{"formula": "MoRuV2", "sg": "P4/mmm, #123", "xc": "PET-OMAD-S (machine-learned potential)", "elastic constant C44 [GPa]": 86.03, "Poisson's ratio (Hill average)": 0.309, "longitudinal speed of sound in a polycrystal [km/s]": 6.406, "transverse speed of sound in a polycrystal [km/s]": 3.368, "elastic Debye temperature [K]": 470.9}
{"formula": "PtRh", "sg": "P4/mmm, #123", "xc": "vdW-DF-cx", "volume [Å³ per atom]": 14.5}
{"formula": "Ta3C2P", "sg": "P63/mmc", "xc": "r2SCAN", "volume [Å³ per atom]": 12.6}
{"formula": "Ga3Mg2SiY6", "sg": "I4mm, #107", "case": "-1.6% equibiaxial strain in (001)", "xc": "MACE-MPA-0 (machine-learned potential)", "volume [Å³ per atom]": 24.1}
{"formula": "Ba2GaSbO6", "sg": "Fm-3m", "xc": "HSE06", "calculated smallest direct gap [eV]": 2.170}
{"formula": "BaBi2Hf", "sg": "R-3m, #166", "case": "-1% equibiaxial strain in (0001)", "xc": "PBEsol", "lowest optical phonon at the zone centre (negative if imaginary) [cm⁻¹]": 73.69}
{"formula": "As2B7Sb5", "sg": "R3m, #160", "xc": "r2SCAN", "density [g/cm³]": 5.874, "mean distance to the nearest neighbour [Å]": 2.180, "lattice constant a [Å]": 3.626, "lattice constant c [Å]": 62.14, "mean distance from the B site to its 4 nearest neighbours [Å]": 2.221}
{"formula": "Mn2W", "sg": "Fd-3m, #227", "xc": "HSE06", "remark": "without LO-TO splitting", "top optical phonon [cm⁻¹]": 241}
{"formula": "CuPtZn", "sg": "I4mm, #107", "xc": "r2SCAN-L", "density of states within about 0.2 eV of the Fermi level [states/eV per atom]": 0.261, "mean Fermi velocity [10⁵ m/s]": 8.696}
{"formula": "Mg2O3Zn", "sg": "Immm, #71", "case": "-0.8% uniaxial deformation along [001]", "xc": "HSE06", "calculated band gap [eV]": 4.78}
{"formula": "Ba2MgH6", "sg": "Fm-3m", "xc": "r2SCAN", "energy of formation [eV per atom]": -0.55}
{"formula": "CuGaS2 (copper gallium disulfide)", "sg": "R-3m, #166", "xc": "HSE06", "lattice constant a [Å]": 3.611, "lattice constant c [Å]": 20.66, "density [g/cm³]": 4.215, "mean distance to the nearest neighbour [Å]": 2.224, "mean distance from Ga to its 6 nearest neighbours [Å]": 2.455, "experimental value": "CuGaS2 (chalcopyrite, I-42d): density 4.35 g/cm³"}
{"formula": "Al3GaSb2Bi2", "sg": "Fmm2", "xc": "HSE06", "longest distance from Al to its first shell of neighbours [Å]": 2.735}
{"formula": "ordered CsTa0.5Nb0.5O3", "sg": "Amm2, #38", "xc": "r2SCAN", "mean electron mass [electron masses]": 0.86}
{"formula": "Li2ZnBr4 (lithium tetrabromozincate)", "sg": "P-42m, #111", "xc": "PBEsol", "calculated band gap [eV]": 3.58}
{"formula": "ordered BeS0.5Se0.5", "sg": "I-42d, #122", "case": "at a pressure of 4 GPa", "xc": "r2SCAN", "calculated smallest direct gap [eV]": 3.181}
{"formula": "hexagonal Gd2O3", "sg": "P-3m1", "case": "-3.6% biaxial strain in the (10-10) plane, other dimensions held", "xc": "PBEsol", "mean distance to the nearest neighbour [Å]": 2.247, "shortest distance from O to its first shell of neighbours [Å]": 2.188, "longest distance from O to its first shell of neighbours [Å]": 2.556}
{"formula": "NiAu3", "sg": "P63/mmc", "xc": "WC", "density of states within about 0.2 eV of the Fermi level [states/eV per atom]": 0.636, "energy relative to the P4/mmm structure [meV/atom]": 51.66}
{"formula": "MgLiTe2", "sg": "Amm2", "xc": "PBEsol", "remark": "without LO-TO splitting", "top optical phonon [cm⁻¹]": 306}
{"formula": "GaNbO4 (gallium orthoniobate)", "sg": "C2/m, #12", "xc": "LDA", "energy of formation [eV per atom]": -2.71}
{"formula": "CaTi2O5", "sg": "C2", "xc": "GFN1-xTB (tight binding)", "volume [Å³ per atom]": 9.6}
{"formula": "ZrSn2", "sg": "I4/mcm", "xc": "PBEsol", "remark": "without LO-TO splitting", "top optical phonon [cm⁻¹]": 248}
{"formula": "AgCdCl3", "sg": "P-31m, #162", "case": "at the lattice parameters of MgAgCl3", "xc": "r2SCAN", "mean distance to the nearest neighbour [Å]": 2.491, "mean distance from the Cd site to its 6 nearest neighbours [Å]": 2.606}
{"formula": "ordered SnS0.4Te0.6", "sg": "Cm, #8", "case": "+2% equibiaxial strain in (001)", "xc": "vdW-DF2", "remark": "doubtful: it relaxed to a cell whose proportions differ from the given one's by over 8%", "energy relative to the unstrained cell [meV/atom]": 2.547, "mean in-plane stress, positive in tension [GPa]": 0.596}
{"formula": "F6GaHgSn", "sg": "P3, #143", "xc": "r2SCAN+rVV10", "density of states within about 0.2 eV of the Fermi level [states/eV per atom]": 0.314}
{"formula": "ordered Mg0.5Hg0.5S", "sg": "R3m, #160", "case": "at a pressure of 4 GPa", "xc": "r2SCAN", "lowest optical phonon at the zone centre (negative if imaginary) [cm⁻¹]": 36.61, "mean lattice thermal conductivity at 300 K [W/(m K)]": 1.803, "lattice thermal conductivity across the c axis at 300 K [W/(m K)]": 2.471, "lattice thermal conductivity along the c axis at 300 K [W/(m K)]": 0.466, "mean lattice thermal conductivity at 300 K with a single isotope of each element [W/(m K)]": 1.818}
{"formula": "CsH6RuY", "sg": "F-43m, #216", "xc": "PBE0", "calculated band gap [eV]": 3.76}
{"formula": "BrF2Rb", "sg": "P63/mmc, #194", "case": "+2% equibiaxial strain in (0001)", "xc": "SevenNet-0 (machine-learned potential)", "volume [Å³ per atom]": 28.8}
{"formula": "ordered NiAl1.5In0.5", "sg": "Pn-3m, #224", "xc": "HISS", "remark": "doubtful", "density of states within about 0.4 eV of the Fermi level [states/eV per atom]": 0.294}
{"formula": "GaRh2Ta", "sg": "I4/mmm, #139", "xc": "PBEsol", "resistivity at 300 K [μΩ cm]": 30.8}
{"formula": "chalcopyrite cadmium germanium diarsenide", "case": "+2.4% shear deformation between [001] and [110]", "xc": "PBEsol", "energy relative to the unstrained cell [meV/atom]": 1.721, "shear stress [GPa]": 0.923}
{"formula": "In4GaAlAs6", "sg": "P3m1", "xc": "PBEsol", "lowest optical phonon at the zone centre (negative if imaginary) [cm⁻¹]": 29.02, "mean lattice thermal conductivity at 300 K [W/(m K)]": 12.35, "lattice thermal conductivity across the c axis at 300 K [W/(m K)]": 13.78, "mean lattice thermal conductivity at 300 K with a single isotope of each element [W/(m K)]": 12.38}